DFT results

BaGe7N10 (Pc, no. 7) by a fit to the RPA's screening (on r²SCAN's bands) -> screening parameter 1.33 Å⁻¹
LiNbO3-type ZnTiO3 by a fit to the RPA's screening (on r²SCAN's bands) -> screening parameter 1.47 Å⁻¹
Rb2WO4 (C2/m) by a fit to the RPA's screening (on r²SCAN's bands) -> screening parameter 1.33 Å⁻¹
BiGaTeO6 (P312) by a fit to the RPA's screening (on r²SCAN's bands) -> screening parameter 1.38 Å⁻¹
La2Hf2O5S2 (I4/mmm, no. 139) by a fit to the RPA's screening (on r²SCAN's bands) -> screening parameter 1.34 Å⁻¹
spinel ZnSc2O4 by a fit to the RPA's screening (on r²SCAN's bands) -> screening parameter 1.43 Å⁻¹
MgB4 (Pnma) by a fit to the RPA's screening (on r²SCAN's bands) -> screening parameter 1.37 Å⁻¹
HfH2Te (R-3m) by a fit to the RPA's screening (on r²SCAN's bands) -> screening parameter 1.30 Å⁻¹
In2GeTe6 (C2/c, no. 15) by a fit to the RPA's screening (on r²SCAN's bands) -> screening parameter 1.09 Å⁻¹
y-Y2Si2O7 by a fit to the RPA's screening (on r²SCAN's bands) -> screening parameter 1.41 Å⁻¹
CaSeO4 (I41/a, no. 88) by a fit to the RPA's screening (on r²SCAN's bands) -> screening parameter 1.47 Å⁻¹
KAsTeO6 (P312, no. 149) by a fit to the RPA's screening (on r²SCAN's bands) -> screening parameter 1.37 Å⁻¹
Sr2La2O5 (Cmce, no. 64) by a fit to the RPA's screening (on r²SCAN's bands) -> screening parameter 1.41 Å⁻¹
CaY2Se2S2 (Pnma, no. 62) by a fit to the RPA's screening (on r²SCAN's bands) -> screening parameter 1.25 Å⁻¹
orthorhombic CaTiO3 (Pnma, no. 62) by a fit to the RPA's screening (on r²SCAN's bands) -> screening parameter 1.43 Å⁻¹
BiSbO4 (P-1, no. 2) by a fit to the RPA's screening (on r²SCAN's bands) -> screening parameter 1.37 Å⁻¹
orthorhombic BaTiO3 by a fit to the RPA's screening (on r²SCAN's bands) -> screening parameter 1.44 Å⁻¹
chalcopyrite MgSiP2 by a fit to the RPA's screening (on r²SCAN's bands) -> screening parameter 1.20 Å⁻¹
Si2BP (I-42d, no. 122) by a fit to the RPA's screening (on r²SCAN's bands) -> screening parameter 1.31 Å⁻¹
BaV2O6 (C222, no. 21) by a fit to the RPA's screening (on r²SCAN's bands) -> screening parameter 1.32 Å⁻¹
WZ InP by a fit to the RPA's screening (on r²SCAN's bands) -> screening parameter 1.19 Å⁻¹
Sr2Al2SiO7 (P21) by a fit to the RPA's screening (on r²SCAN's bands) -> screening parameter 1.39 Å⁻¹
Th3N4 (R-3m, no. 166) by a fit to the RPA's screening (on r²SCAN's bands) -> screening parameter 1.42 Å⁻¹
Bi3SbO7 (P-1, no. 2) by a fit to the RPA's screening (on r²SCAN's bands) -> screening parameter 1.33 Å⁻¹